DFT results

With RPBE//r²SCAN+rVV10, we obtain for the etch step (*Si)SiHF2 + HCl(g) → *SiH + SiHClF2(g) (HCl breaking the last Si-Si back bond) on (111) surface of silicon with every outermost atom terminated by a single hydrogen atom (cell area 1.15 nm²) (remark: not checked against measurements) an adsorption energy E_ads before reaction (negative = exothermic) of 0.02 eV, an energy of the separated products relative to the separated reactants of -0.98 eV, a reaction energy from separated reactants to adsorbed products of -0.86 eV and a desorption energy E_des of the volatile product of -0.11 eV.

With HSE06-D3(BJ)//r²SCAN+rVV10 with a ωB97M-V cluster correction, we obtain for the etch step (*N)2(*NH)Si(OH) + H2O(g) → (*N)(*NH)Si(OH)2 + *NH (H2O breaking the Si-N back bond (to *N)) on (0001) surface of β-Si₃N₄ terminated by OH (6.0 nm⁻²) and NH (6.0 nm⁻²) (cell area 1.50 nm²) (remark: not checked against measurements; the surface is metastable, as it has a lower form) an adsorption energy E_ads before reaction (negative = exothermic) of -0.57 eV and a reaction energy ΔEr (product relative to isolated reactants) of 0.56 eV.

Calculations on the reaction PH3(g) → PH2* + H* (dissociative adsorption; PH2 goes to the Si atom and H to the Ge atom) at the two atoms of one dimer (bare Si and bare Ge) on clean (001) surface of silicon with 2×1 periodicity (2.36 nm² supercell) with HSE06-D3(BJ)//r²SCAN+rVV10 (remark: not checked against measurements) yield an E_ads before reaction (negative = bound) of -1.48 eV and a ΔE_rxn from the separated reactants to the product of -2.00 eV.

Calculations on the reaction Ge2H6(g) → GeH3* + GeH3* (dissociative adsorption) at the two atoms of one dimer (bare Si and bare Si) on Si(001)-(2×1):H with one As atom immediately below the reaction site, which is itself not part of the H coverage (2.36 nm² supercell) with r²SCAN+rVV10 (remark: not checked against measurements) yield an E_ads before reaction (negative = bound) of -0.42 eV and a ΔE_rxn from the separated reactants to the product of -1.76 eV.

With rev-vdW-DF2//r²SCAN+rVV10, we obtain for the reaction O-HfBr3* + H2O → O-HfBr2(OH)* + HBr (co-reactant's ligand exchange; following O-H* + HfBr4 → O-HfBr3* + HBr; the grafted Hf is bonded to one O and one OH of the surface) on α-cristobalite SiO₂(101) surface with a single-silanol density of 4.9 nm⁻² (1.63 nm² supercell) (remark: not checked against measurements) an E_ads before reaction (negative = bound) of -0.91 eV, an overall reaction energy, from separated reactants to separated products of 0.18 eV, a reaction energy from separated reactants to adsorbed products, before desorption of 0.02 eV and a desorption energy of the gas-phase product of 0.16 eV.

Calculations on the ligand transfer O* + BF3 → O-BF2* + F*, which hands F to a top Hf atom (originally bonded to 6 O) on bare (1̄11) surface of monoclinic HfO₂ (1.31 nm² supercell) with rev-vdW-DF2//r²SCAN+rVV10 (remark: not checked against measurements) yield an E_ads before reaction (negative = bound) of -2.15 eV and a ΔE from the separated reactants to the product of -1.79 eV.

Calculations on the reaction PH2C(CH3)3(g) → PHC(CH3)3* + H* (dissociative adsorption; PHC(CH3)3 goes to the In atom and H to the P atom) at the two atoms of one dimer (bare In and bare P) on pristine mixed-dimer-terminated InP(001)-2×4 (2.77 nm² supercell) with r²SCAN+rVV10 (remark: not checked against measurements) yield an E_ads before reaction (negative = bound) of -1.03 eV and a ΔE_rxn from the separated reactants to the product of -0.87 eV.

With RPBE//r²SCAN+rVV10, we obtain for the reaction H(g) + CH3* → CH4(g) (abstraction by a radical) at a surface Si atom on otherwise H-covered 4H-SiC(0001) (a neighbouring Si bears H, 0.98 nm² cell) (remark: not checked against measurements) an E_ads before reaction (negative = bound) of 0.02 eV, an overall reaction energy, from separated reactants to separated products of -1.38 eV, a reaction energy from separated reactants to adsorbed products, before desorption of -1.35 eV and a desorption energy of the gas-phase product of -0.03 eV.

Calculations on the reaction O-H* + SiH2(NEt2)2 → O-SiH2(NEt2)* + HNEt2 (first ligand exchange) on α-Al₂O₃(0001), hydroxylated, 15.3 bridging OH groups/nm² (1.37 nm² supercell) with HSE06-D3(BJ)//r²SCAN+rVV10 (remark: not checked against measurements) yield an E_ads before reaction (negative = bound) of -0.90 eV, an overall reaction energy, from separated reactants to separated products of -0.89 eV, an energy of reaction from isolated reactants to isolated products, at the best site identified of -1.21 eV, a reaction energy from separated reactants to adsorbed products, before desorption of -1.51 eV and a desorption energy of the gas-phase product of 0.63 eV.

With ωB97M-V//r²SCAN+rVV10, we obtain for the reaction PH2C(CH3)3(g) → PHC(CH3)3* + H* (dissociative adsorption; PHC(CH3)3 goes to the Ga atom and H to the As atom) at a threefold atom at the trench's edge and the dimer atom that it bears (bare Ga and bare As) on clean GaAs(001)-β2(2×4) (2.55 nm² supercell) (remark: not checked against measurements) an E_ads before reaction (negative = bound) of -1.39 eV and a ΔE_rxn from the separated reactants to the product of -0.79 eV.

Calculations on the etch step (*Ge)2(*GeH)GeH + H2(g) → (*Ge)2GeH2 + *GeH2 (H2 breaking the Ge-Ge dimer bond) on dimerized Ge(100)-(2×1) with one terminal Ge-H bond per dimer atom (cell area 1.28 nm²) with RPBE//r²SCAN+rVV10 (remark: not checked against measurements) yield an adsorption energy E_ads before reaction (negative = exothermic) of 0.00 eV and a reaction energy ΔEr (product relative to isolated reactants) of 0.27 eV.